Q: What does PBEsol ΔSCF on r2SCAN+rVV10 geometries give for a Sn atom (in a molecule with no bond to the surface; bonded to 4 N) of intact adsorbed Sn(NMe2)4 on low-cristobalite SiO2 (101) facet carrying trimethylsilyloxy groups at 2.4/nm² and OH at 2.4/nm² (coverage 0.61 × 10¹⁴ cm⁻²) (remark: its lab check passed, but had no case like this; one of several forms of this termination; its calibration, in a metal, may not carry over; at best metastable, as a reacted form is lower)?
A: The Sn 3d5/2 core ionization energy (relative to the vacuum level of the surface with no adsorbate, calibrated using one experimental peak) is 491.01 eV.